Computed values

Compound  Space group  Theory  net spin moment [μ_B/atom]
triclinic Ba₇SnAs₁₆S₃₂  P1  HSEsol  0.00